With r²SCAN+rVV10, we obtain for Ba3CaPd2 (C2/m) a second-order elastic constant C11 of 21.2 GPa, a second-order elastic constant C12 of 14.1 GPa, a second-order elastic constant C13 of 10.5 GPa, a second-order elastic constant C22 of 31.1 GPa, a second-order elastic constant C23 of 10.4 GPa and a second-order elastic constant C33 of 23.1 GPa.
With r²SCAN+U, we obtain for monoclinic CrMgP2O7 (C2, No. 5) a ∂Eg/∂p of -10.6 meV/GPa, a theoretical volumetric deformation potential of the energy gap of 1.21 eV, a theoretical change in the smallest direct energy gap per unit volumetric strain of 1.17 eV, a relative change in magnetic moment per unit volumetric strain, (dM/M)/(dV/V) of 0.06 and a bulk modulus B of 114 GPa.
Calculations on orthorhombic TeSe (P212121, No. 19) with r²SCAN+rVV10 yield a shear modulus of 4.6 GPa, an elastic modulus (E) of 11.9 GPa, a lateral contraction ratio ν of 0.31, a mass density of 4.92 g/cm^3, a bulk modulus B of 9.7 GPa and a universal anisotropy index A^U of 2.4.
Calculations on orthorhombic Ag5Pt5Sr2 (Pmmm, No. 47) with DFT (r2SCAN) yield a worst-axis resistivity scaling figure of merit ρ0 × λ of 20.1 ×10⁻¹⁶ Ω m².
Calculations on rhombohedral ordered Cd0.5Zn0.5Te0.5Se0.5 (R3m, No. 160) with r²SCAN+rVV10 yield a ∂Eg/∂p of 11.1 meV/GPa, a theoretical volumetric deformation potential of the energy gap of -0.55 eV, a theoretical change in the smallest direct energy gap per unit volumetric strain of -0.55 eV and a bulk modulus B of 49.9 GPa.
With DFT (r2SCAN), we obtain for hexagonal Sn3PdRu2Sc3 (P-62m, No. 189) an average Bader charge of Sc of 1.54 e, an average Bader charge of Ru of -1.46 e, an average Bader charge of Pd of -1.09 e and an average Bader charge of Sn of -0.21 e.
Calculations on tetragonal PdNbZr (P4/nmm, No. 129) with DFT (r2SCAN) yield an average atomic basin volume of zirconium from Bader analysis of 14.7 Å^3, an average atomic basin volume of niobium from Bader analysis of 20.3 Å^3 and an average atomic basin volume of palladium from Bader analysis of 20.3 Å^3.
Calculations on Ag5IF4 (C2/m) with DFT (r2SCAN) yield an atomic volume of 17 Å³ per atom.
Calculations on La2YNi4Ga2 (C2/m) with DFT (r2SCAN) yield a real part of the dielectric function at 633 nm of -1.7 and a dielectric loss factor ε″ at 633 nm wavelength of 21.
Calculations on tetragonal ZrRb2Br4Cl2 (I4/mmm, No. 139) with hybrid DFT (HSE06) yield a theoretical bandgap energy of 3.8 eV.
Calculations on tetragonal NbTi2Hf (P4/mmm, No. 123) with DFT (r2SCAN) yield an EFG Vzz (Hf) of -6.69 ×10²¹ V/m², an EFG asymmetry parameter η at the Hf site of 0.00, a Hf quadrupolar coupling magnitude of 545 MHz, a frequency of the uppermost Hf NQR line of 117 MHz, an EFG Vzz (Ti) of 0.60 ×10²¹ V/m² and an EFG asymmetry parameter η at the Ti site of 0.00.
With r²SCAN+rVV10, we obtain for trigonal PaP2O6F2 (P-3m1, No. 164) an average electron effective mass of 6.10 m0.
Calculations on hexagonal Na3Ca4P3O15Te (P63, No. 173) with hybrid DFT (HSE06) yield a theoretical direct band gap of 6.26 eV, a theoretical band gap including spin-orbit coupling of 6.24 eV and a theoretical direct band gap with SOC of 6.24 eV.
With DFT (r2SCAN), we obtain for orthorhombic CuSmSrSe2S (Cmcm, No. 63) a ΔEf of -1.8 eV per atom.
With DFT (r2SCAN), we obtain for Tl3TiOF5 (P1) an electron DOS mass mde of 8.4 m0, a Nc at 300 K of 6.1e+20 per cm³, an energy offset of the second conduction band from the first of 0.13 eV, a mh* of 1.9 m0, a m*_DOS,h of 2.4 m0 and a NV (300 K) of 9.6e+19 per cm³.
Calculations on hexagonal In2Pt3Mg3 (P63/mcm, No. 193) with DFT (r2SCAN) yield a real part of the dielectric function at 633 nm of -16 and a dielectric loss factor ε″ at 633 nm wavelength of 12.
With DFT (r2SCAN), we obtain for monoclinic BiLiNa4O5 (C2/m, No. 12) an average electron effective mass of 0.45 m0.
With DFT (r2SCAN), we obtain for rhombohedral Zn12Cu5La2 (R-3m, No. 166) an ε2^inter(3 eV) of 8.5 and an ε2^inter(5 eV) of 6.7.
Calculations on orthorhombic Ga2MgLa6 (Immm, No. 71) with DFT (r2SCAN) yield a plasma energy of 1.66 eV, a square root of the mean-square Fermi velocity of 1.80 ×10⁵ m/s, a figure of merit ρ0λ of 34.6 ×10⁻¹⁶ Ω m², a minimum plasma frequency of 1.54 eV, a maximum Drude plasma frequency of 1.74 eV and a ρλ product along the best axis of 32.2 ×10⁻¹⁶ Ω m².
With r²SCAN+rVV10, we obtain for triclinic C26H14Cl2N2O4 (P-1, No. 2) a H–N nearest-neighbor distance of 1.06 Å, a C–H nearest-neighbor distance of 1.08 Å, a shortest C–C bond length of 1.21 Å, a C–O nearest-neighbor distance of 1.24 Å and a C–Cl nearest-neighbor distance of 1.73 Å.
With hybrid DFT (HSE06), we obtain for trirutile-type nickel tantalate a theoretical bandgap energy of 4.4 eV.
Calculations on C20H26CoF8N4O10 (P-1) with r²SCAN+rVV10 yield a ΔEf of -0.7 eV per atom.
With r²SCAN+U, we obtain for monoclinic FeK2F5 (C2/m, No. 12) a T_ord (mean field) of 150 K, a Curie–Weiss temperature of -153 K, a magnon bandwidth W of 15 meV, a spin-wave velocity along the fastest direction of 6.6 km/s and a velocity of the slowest spin waves of 0.64 km/s. In the lab, FeK2F5 (Pna21) shows a Curie-Weiss temperature of -125 K (approximate value).
Calculations on rhombohedral HgSrI2 (R-3m, No. 166) with r²SCAN+rVV10 shifted to the HSE06 gap yield a photon energy at which the direct absorption coefficient reaches 1 μm⁻¹ of 4.05 eV, a theoretical absorption onset relative to the band gap of 0.15 eV, a photon energy at which the direct absorption coefficient reaches 10 μm⁻¹ of 4.54 eV, a direct-transition absorption coefficient α(589 nm) of 0.00 per μm and a photovoltaic efficiency limit of a 0.5 μm film from direct optical transitions of 0.0 %.